Simulation summary

clean (10-10) surface of wurtzite ZnO, surface Zn atom (bonded to 3 O, and to Cl of the adsorbate; level with the adsorbate-free surface's top heavy atom; one of 2 alike) beside intact adsorbed HfCl4, coverage 0.75 per nm²; r2SCAN+rVV10; shortest Zn–O bond length: 1.87 Å; longest Zn–O bond length: 2.00 Å; Zn–Cl bond length to the adsorbate: 2.37 Å